DFT results

When MgZnSn₂O₆ in Imm2 is calculated with B3LYP, the calculated energy band gap is 2.81 eV.
We ran DFT (r2SCAN) on Au₃In₄ in Cmmm and found that its calculated energy band gap is 0.00 eV.
When Au3PSe4 in Pmn21 is calculated with GW (G0W0@r²SCAN), the calculated energy band gap is 0.87 eV.
We ran r²SCAN+D3(BJ) on InNbO4 in Pnc2 (-2.4% biaxial strain in the (001) plane) and found that its calculated energy band gap is 3.94 eV.
We ran HSE06@PBE on NaTaN₂ in R3̄m and found that its calculated energy band gap is 2.34 eV.
We ran hybrid DFT (HSE06) on MoCu₄Al₃ in P4/mmm and found that its calculated energy band gap is 0.00 eV.
We ran r²SCAN+D3(BJ)-ATM on Ba2SrAu3O6 in C2/m and found that its calculated energy band gap is 0.00 eV.
We ran evGW0@r²SCAN on GaAl₂As₃ in C222₁ (fixed GaAl₂P₃ cell) and found that its calculated energy band gap is 1.72 eV.